When a neutral O atom interacting with a neutral Cs atom in vacuum (lowest state found, referenced to the free atoms) is calculated with scalar-relativistic Hartree-Fock (remark: not checked against measurements), the V(r = 1.1 Å) is 45.26 eV, the V(r = 1.2 Å) is 27.13 eV, the V(r = 1.3 Å) is 16.28 eV, the V(r = 1.4 Å) is 9.853 eV, the V(r = 1.5 Å) is 6.060 eV and the V(r = 1.6 Å) is 3.755 eV. We ran scalar-relativistic Hartree-Fock on a neutral Mg atom interacting with a neutral Sc atom in vacuum (lowest state found, referenced to the free atoms) (remark: not checked against measurements) and found that its V(r = 2.8 Å) is 0.763 eV.